Calculated properties

- hydrolytic Zr–N bond cleavage with H3O⁺ in acidic aqueous solution (oxidised zirconium nitride surface modelled as a Zr(OH)3-NH2 cluster), 3 further explicit waters, etchant at 1 mol/L, hydrolysis: ωB97M-V/C-PCM//B3LYP-D4 (remark: this method missed its lab check; includes the metal's uptake of water; the metal may hold too few waters) transition-state Gibbs energy measured from the separated reactants, for breaking of the Zr-N bond and transfer of H, 25 °C -110.3 kJ/mol, Gibbs free energy of the product complex relative to the separated reactants at 25 °C -175.4 kJ/mol
- Si-Cl bond cleavage in Si(SiH3)3-Cl (cluster model of halogen-etched Si) by aqueous OH⁻, no further explicit waters, etchant at 1 mol/L, direct path with no adduct: PBE0-D3(BJ)/SMD//B3LYP-D4 (remark: this method missed its lab check; no saddle was found, so a constrained structure stands in for it; with so few waters the separated reactants lie too high, so the etchant seems too reactive) activation free energy with respect to the isolated reactants at 25 °C (Si–O formation with Si–Cl scission) 24.6 kJ/mol
- Mo-O hydrolysis step in acidic wet etching of MoO3 (modeled by the MoO2(OH)-OMoO2OH cluster) with aqueous H3O⁺, no further explicit waters, etchant at 1 mol/L, hydrolysis: PBE0-D3(BJ)/SMD//B3LYP-D4 (remark: this method missed its lab check; in ωB97M-V/SMD it lies below a neighboring minimum, so is no barrier from that side; includes the metal's uptake of water; the metal may hold too few waters; with so few waters the separated reactants lie too high, so the etchant seems too reactive; forms with a further bridge, which can be much lower, were left out) Gibbs free energy of activation for Mo–O bond cleavage at 25 °C relative to the separated reactants 42.5 kJ/mol
- Ge-Ge bond oxidation by HO2⁻ in water (Ge cluster model GeH2(GeH3)-GeH3), 6 further explicit waters, etchant at 1 mol/L, one-step oxidation: ωB97M-V/C-PCM//B3LYP-D4 (remark: this method missed its lab check; probably too high, as this functional overestimates saddles with a long O-O bond) activation Gibbs energy ΔG‡ with respect to separated reactants, 2 Ge–O bonds forming as Ge–Ge and O–O bonds break, 25 °C 122.0 kJ/mol